Mo2N2SiV (P4mm, tetragonal)
functional: r2SCAN meta-GGA
formation energy: -0.28 eV per atom

CaFe2Si2 (I4/mmm, tetragonal), pressure: 2 GPa
functional: r²SCAN+SOC
N(E) within ~0.2 eV of EF: 0.414 states/eV per atom
maximum local spin moment: 2.208 μB
highest atom-resolved orbital moment mL in absolute value: 0.057 μB